crystal & symmetry & case & theory & remark & result \\
\hline
SnV$_{2}$ & I4/mmm & - & DFT-PBEsol & - & formation energy per atom -0.12 eV atom⁻¹ \\
Ca$_{2}$PtSr & Pnma & neutral calcium interstitial, 32-atom cell, chemical potentials of the pure elements & DFT-r2SCAN & - & defect formation enthalpy ΔH$_{f}$ 2.13 eV \\
Ga$_{5}$RuSc & P4/mmm & tantalum on the scandium site, site fraction 1/4 & DFT-r2SCAN & - & unit-cell edge length a 4.183 Å; c lattice constant 6.654 Å; mean dopant-site bond length (CN = 14) 2.945 Å; change in average atomic volume -1.358 % \\
Cu2Mo2O7 & P-1 & - & DFT-r2SCAN & - & volume 12.2 A^3/atom \\
C$_{4}$Ta$_{4}$Ti$_{3}$V & P3m1 & - & DFT-r2SCAN & - & density of states N(E) averaged over approximately E$_{F}$ ± 0.4 eV 0.579 states/eV per atom \\
CuNi$_{3}$O & Pm$\bar{3}$m & - & AM05 & - & density of states N(E) averaged over approximately E$_{F}$ ± 0.4 eV 1.083 states/eV per atom \\
(1 1 0) CuLa$_{4}$Mg surface & P4/mmm & d$_{slab}$ = 10.4 Å & EV93 & - & density of states N(E) averaged over approximately E$_{F}$ ± 0.2 eV 1.423 states/eV per atom \\
GeSi4 & I41/a & - & DFT-r2SCAN & - & unit-cell edge length a 8.670 Å; c lattice constant 5.484 Å \\
(0 0 1) Te$_{3}$Y$_{2}$ surface & Fddd & d$_{slab}$ = 12.9 Å & SevenNet-l3i5 (machine-learned potential) & - & surface formation energy 0.36 J/m^2 \\
Pb$_{5}$Se$_{7}$Sn$_{2}$ & Immm & neutral selenium vacancy defect (site 4 of 4), supercell size: 28 atoms & DFT-HSE06 & - & calculated energy of the lowest unoccupied state relative to the highest occupied state 0.067 eV \\
AgBGeO$_{4}$ & I$\bar{4}$ & zinc on the boron site, site fraction 1/4 & DFT-HSE06 & - & calculated largest energy gap near the Fermi level 2.701 eV; calculated energy of the lowest unoccupied state relative to the highest occupied state 0.000 eV; cell spin magnetic moment 1 Bohr magnetons; maximum local spin moment 0.127 Bohr magnetons \\
GaGeSb & P$\bar{3}$m1 & neutral antimony-on-germanium antisite defect, 24-atom cell, chemical potentials of the pure elements & rVV10 & doubtful: it includes the strain energy of another functional's geometry & defect formation enthalpy ΔH$_{f}$ 0.88 eV \\
Pt$_{5}$ScSi & P4/mmm & - & r²SCAN+rVV10 & - & density of states N(E) averaged over approximately E$_{F}$ ± 0.4 eV 0.332 states/eV per atom \\
Mg2ZnO3 & Ama2 & neutral Mg interstitial, 24-atom cell & DFT-r2SCAN & - & calculated largest energy gap near the Fermi level 2.881 eV; calculated energy of the lowest unoccupied state relative to the highest occupied state 2.881 eV \\
GeHfPd & P31m & bismuth on the germanium site (next to 6 Hf and 3 Pd), site fraction 1/9 & WC & doubtful: it includes the strain energy of another functional's geometry & substitution energy 2.00 eV \\
Co$_{3}$CuRe$_{2}$Si$_{3}$ & Amm2 & - & SCAN+rVV10 & doubtful: it includes the strain energy of another functional's geometry & ReCoSi–CuCoSi mixing energy (P$\bar{6}$2m endmembers as reference) 93.85 meV per atom \\